Calculated properties

[r2SCAN] Au2HgCl2Br2 in C2, #5: mean distance from the Au site to its 4 nearest neighbours = 2.788 Å